First-principles data

r2SCAN+rVV10 predicts that Hf2ZrTiSe8 [C2/m] has an enthalpy of formation of -1.48 eV per atom. r2SCAN predicts that Y8Te3Se [Amm2] has a θD from the mean sound velocity of 263.6 K. MACE-MPA-0 (machine-learned potential) predicts that Co5Cu [Cmmm, orthorhombic] has an average volume per atom of 11.1 Å3/atom. rev-vdW-DF2 predicts that VPd2 [Immm] (-1% biaxial strain in the (010) plane) has a D(E) averaged from about 0.2 eV below to about 0.2 eV above EF of 0.806 states/eV per atom and an average Fermi velocity of 4.190 10⁵ m/s. r2SCAN gives AgCaTeF [P4/nmm, tetragonal] (-0.5% uniaxial strain along [001]) an average volume per atom of 20.8 Å3/atom. PBEsol+D3(BJ) gives LiAu2F6 [P321] a D(E) averaged from about 0.2 eV below to about 0.2 eV above EF of 0.372 states/eV per atom. r2SCAN+rVV10 predicts that GeWSSe3 [Pm, monoclinic] (on the lattice of SnWSSe3) has a D(E) averaged from about 0.2 eV below to about 0.2 eV above EF of 0.196 states/eV per atom. r2SCAN predicts that SnPdNiSr [P-6m2, hexagonal] has an average volume per atom of 22.9 Å3/atom. AM05 predicts that Ti4Mn3Rh [P4/mmm] (remark: doubtful: it includes the strain energy of another functional's geometry) has an enthalpy of formation of -0.45 eV per atom. BEEF-vdW gives PdSn3P4 [Amm2] a D(E) averaged from about 0.4 eV below to about 0.4 eV above EF of 0.288 states/eV per atom. PET-MAD-S 1.6 (machine-learned potential) predicts that MoW2S6 [P-6m2, hexagonal] (remark: doubtful: it includes the strain energy of another functional's geometry) has an enthalpy of formation of -0.96 eV per atom. r2SCAN gives GdAgIn [P-62m] a net spin moment of 2.45 Bohr magnetons per atom. r2SCAN gives In3Cu [Pm-3m, cubic] an a-axis length of 4.428 angstrom, a density ρ of 7.803 g/cm^3 and a ⟨dNN⟩ of 3.131 angstrom. HSE06 predicts that HgZn4S3Se2 [Imm2] (-2.4% biaxial strain in the (100) plane) has an a-axis length of 4.053 angstrom, a unit-cell parameter b of 3.878 angstrom, a lattice parameter c of 27.63 angstrom, a density ρ of 5.478 g/cm^3, a ⟨dNN⟩ of 2.388 angstrom and a minimum first-shell distance around Zn of 2.334 angstrom. LDA predicts that ZnIrBr6 [R-3] has a calculated bandgap energy of 0.00 eV. LDA predicts that Sr2Au3AlGe4 [P-4m2] (remark: doubtful: it includes the strain energy of another functional's geometry) has an enthalpy of formation of -0.56 eV per atom. r2SCAN0 predicts that Na2CsAs [Fm-3m, cubic] has a calculated Eg^dir of 2.324 eV. PBEsol predicts that Hg3ZnSe2Te2 [Pmm2] (remark: without LO-TO splitting) has a maximum zone-center phonon frequency (no LO-TO splitting) of 183 cm-1. r2SCAN+rVV10 gives Ni6PtCoSi8 [Pm, monoclinic] (-3% biaxial strain in the (001) plane) a D(E) averaged from about 0.4 eV below to about 0.4 eV above EF of 0.256 states/eV per atom. r2SCAN gives Ga2In3Sc2N7 [I4mm, tetragonal] (at 6 GPa) an average volume per atom of 11.2 Å3/atom. r2SCAN gives Ag7LaO12 [Im-3, cubic] an average volume per atom of 12.2 Å3/atom. BLYP predicts that Os2Sb2TeS [P-1] (-3.6% uniaxial strain along [010]) has a mh* (harmonic average over directions) of 0.655 m₀. TPSS predicts that L12 Rh3V has a D(E) averaged from about 0.2 eV below to about 0.2 eV above EF of 0.587 states/eV per atom and an average Fermi velocity of 4.864 10⁵ m/s. PBEsol predicts that Zr2Pd2InP [I-42d] (+2.25% biaxial strain in the (100) plane, other dimensions held) has an optical absorption threshold at 10 per micron of 1.165 eV, a spectral reflectance at 589 nm of 52.84 %, an optical constant n at 589 nm of 4.635, a k at 589 nm of 2.750, an optical constant n at 193 nm of 1.484 and a k at 193 nm of 2.756. PBEsol+SOC predicts that AlZnCo2Ru2Ti2 [P-4m2, tetragonal] has a D(E) averaged from about 0.2 eV below to about 0.2 eV above EF of 0.747 states/eV per atom. PBEsol predicts that Pd3Co5 [Pmm2, orthorhombic] has a net spin moment of 1.24 Bohr magnetons per atom. PBEsol predicts that ZnHfF6 [P-31c] has a Voigt–Reuss–Hill shear modulus of 26.68 GPa, a Hill-averaged Young's modulus of 58.75 GPa, a single-crystal elastic constant C11 of 43.02 GPa, a single-crystal elastic constant C12 of 2.98 GPa and a single-crystal elastic constant C13 of 16.08 GPa. PBEsol gives Pt3Pd3Cr2 [Fmmm, orthorhombic] (spins ferromagnetic) a calculated bandgap energy of 0.00 eV. r2SCAN gives Ag2CdSnSe2Te2 [Ama2] a D(E) averaged from about 0.4 eV below to about 0.4 eV above EF of 0.340 states/eV per atom and an E − E(Fmm2 ordering) of 73.73 meV per atom. r2SCAN+D3(BJ) predicts that CSe2 [Pa-3, cubic] has an average volume per atom of 30.0 Å3/atom. rMS-RPBEl predicts that Co2NiTi [P4/mmm, tetragonal] (at 2.5 GPa) has an average volume per atom of 11.4 Å3/atom. r2SCAN gives LiCd2GaS4 [I-42m] an average volume per atom of 22.7 Å3/atom.